Computed values

Task: estimate the r2SCAN result for BeInAlSe4 (space group I-4).
Answer: mean electronic relative permittivity 6.063, long-wavelength refractive index (mean over directions) 2.462 and birefringence (extraordinary less ordinary index) -0.033

Task: estimate the PBEsol result for triclinic MgBeGe2As3P (space group P1, no. 1) (remark: doubtful).
Answer: mean electronic relative permittivity 12.74 and long-wavelength refractive index (mean over directions) 3.570

Q: What does PBEsol give for monoclinic Rb2PdAsP (space group P21/m, no. 11) (remark: doubtful)?
A: The mean electronic relative permittivity is 7.622 and the long-wavelength refractive index (mean over directions) is 2.761.

Q: What does HLE16 give for orthorhombic ordered Zr0.5Ti0.5GeO4 (space group Immm, no. 71)?
A: The mean electronic relative permittivity is 5.107 and the long-wavelength refractive index (mean over directions) is 2.260.

Task: estimate the r2SCAN+D4 result for monoclinic Zn6SSe2Te3 (space group Pm, no. 6).
Answer: mean electronic relative permittivity 7.083 and long-wavelength refractive index (mean over directions) 2.661

Q: What does PBEsol give for rhombohedral CsAu2RhCl6 (cesium gold rhodium chloride) (space group R-3, no. 148) (remark: doubtful)?
A: The mean electronic relative permittivity is 4.716 and the long-wavelength refractive index (mean over directions) is 2.172.

Task: estimate the PBEsol result for monoclinic ordered Ga0.5Al0.5P (space group C2/m, no. 12) (at 0.5 GPa) (remark: doubtful).
Answer: mean electronic relative permittivity 12.04 and long-wavelength refractive index (mean over directions) 3.469

Q: What does PBEsol give for tetragonal CdZnSnSe4 (cadmium zinc tin selenide) (space group I-4, no. 82) ((001) in-plane biaxial strain of +2%) (remark: doubtful)?
A: The mean electronic relative permittivity is 8.711 and the long-wavelength refractive index (mean over directions) is 2.951.

Task: estimate the PBEsol result for BaCaZnS3 (space group Cmcm).
Answer: mean electronic relative permittivity 5.490 and long-wavelength refractive index (mean over directions) 2.343

Task: estimate the r2SCAN+D3(BJ) result for tetragonal AgAlGeSe4 (space group I-4, no. 82).
Answer: mean electronic relative permittivity 6.977 and long-wavelength refractive index (mean over directions) 2.641

Q: What does PBEsol give for Ga4AlAs5 (space group I-4) (remark: doubtful)?
A: The mean electronic relative permittivity is 12.85 and the long-wavelength refractive index (mean over directions) is 3.585.

Task: estimate the PBEsol result for MgTe2 (space group Pnnm) (remark: doubtful).
Answer: mean electronic relative permittivity 11.07 and long-wavelength refractive index (mean over directions) 3.327

Task: estimate the r2SCAN result for LuInC3N6 (space group R3).
Answer: mean electronic relative permittivity 3.770, long-wavelength refractive index (mean over directions) 1.942 and birefringence (extraordinary less ordinary index) 0.530

Q: What does r2SCAN+D4 give for orthorhombic CdLuNO (space group Pmma, no. 51) (remark: doubtful)?
A: The mean electronic relative permittivity is 5.588 and the long-wavelength refractive index (mean over directions) is 2.364.

Task: estimate the LDA result for BaSrTlTaO6 (space group F-43m).
Answer: mean electronic relative permittivity 5.135, long-wavelength refractive index (mean over directions) 2.266 and birefringence (extraordinary less ordinary index) 0.000

Q: What does PBEsol give for tetragonal SrAg2S2 (strontium silver sulfide) (space group I4/mmm, no. 139) (remark: doubtful)?
A: The mean electronic relative permittivity is 9.096 and the long-wavelength refractive index (mean over directions) is 3.016.

Q: What does PBEsol give for tetragonal HfSi3C4 (space group P-4m2, no. 115) (with the lattice vectors of TiSi3C4) (remark: doubtful)?
A: The mean electronic relative permittivity is 9.757 and the long-wavelength refractive index (mean over directions) is 3.124.

Task: estimate the PBEsol result for orthorhombic ordered In0.2Ga0.4Al0.4As (space group Imm2, no. 44) (remark: doubtful: two programs disagree under PBEsol).
Answer: mean electronic relative permittivity 12.24 and long-wavelength refractive index (mean over directions) 3.498

Q: What does r2SCAN give for cubic ordered NaCaAs0.25P0.75 (space group P-43m, no. 215)?
A: The mean electronic relative permittivity is 5.450, the long-wavelength refractive index (mean over directions) is 2.334 and the birefringence (extraordinary less ordinary index) is 0.000.

Q: What does LDA give for tetragonal Cs2TeO4 (space group I4/mmm, no. 139)?
A: The mean electronic relative permittivity is 4.081, the long-wavelength refractive index (mean over directions) is 2.020 and the birefringence (extraordinary less ordinary index) is -0.214.

Q: What does r2SCAN+D3(BJ) give for monoclinic In2Si2O7 (space group P21/c, no. 14)?
A: The mean electronic relative permittivity is 3.248 and the long-wavelength refractive index (mean over directions) is 1.802.

Task: estimate the r2SCAN+D4 result for monoclinic K2Zn2STe2 (space group C2/m, no. 12).
Answer: mean electronic relative permittivity 5.247 and long-wavelength refractive index (mean over directions) 2.291

Q: What does r2SCAN+D3(BJ) give for rhombohedral Ba2SrAs2O8 (space group R-3m, no. 166)?
A: The mean electronic relative permittivity is 3.250, the long-wavelength refractive index (mean over directions) is 1.803 and the birefringence (extraordinary less ordinary index) is 0.026.

Q: What does r2SCAN give for tetragonal KNaLiVSe4 (space group I-4, no. 82) (remark: doubtful)?
A: The mean electronic relative permittivity is 5.262 and the long-wavelength refractive index (mean over directions) is 2.294.

Q: What does LDA give for tetragonal ordered MgS0.2Se0.8 (space group I4/mmm, no. 139) ((001) in-plane biaxial strain of +1.5%)?
A: The mean electronic relative permittivity is 6.534, the long-wavelength refractive index (mean over directions) is 2.556 and the birefringence (extraordinary less ordinary index) is -0.020.

Q: What does LDA give for cubic Ba2ScAuO6 (barium scandium gold oxide) (space group Fm-3m, no. 225) (remark: doubtful)?
A: The mean electronic relative permittivity is 6.625 and the long-wavelength refractive index (mean over directions) is 2.574.

Task: estimate the AK13 result for cubic Tl2SCl6 (space group Fm-3m, no. 225) (with the lattice vectors of Cs2SCl6).
Answer: mean electronic relative permittivity 3.292, long-wavelength refractive index (mean over directions) 1.814 and birefringence (extraordinary less ordinary index) 0.000

Q: What does PBEsol give for monoclinic ordered GeSe0.75S0.25 (space group Cm, no. 8) (remark: doubtful)?
A: The mean electronic relative permittivity is 10.60 and the long-wavelength refractive index (mean over directions) is 3.255.

Task: estimate the AM05 result for rhombohedral BaSrBiTaO6 (space group R3, no. 146).
Answer: mean electronic relative permittivity 5.449, long-wavelength refractive index (mean over directions) 2.334 and birefringence (extraordinary less ordinary index) -0.047

Q: What does r2SCAN give for triclinic CdIn2SeTe3 (space group P1, no. 1)?
A: The mean electronic relative permittivity is 7.863 and the long-wavelength refractive index (mean over directions) is 2.804.

Task: estimate the r2SCAN+D3(BJ) result for KAgNaIrH6 (space group F-43m).
Answer: mean electronic relative permittivity 4.309, long-wavelength refractive index (mean over directions) 2.076 and birefringence (extraordinary less ordinary index) 0.000

Q: What does r2SCAN give for MgS2 (space group Pa-3)?
A: The mean electronic relative permittivity is 5.139, the long-wavelength refractive index (mean over directions) is 2.267 and the birefringence (extraordinary less ordinary index) is 0.000.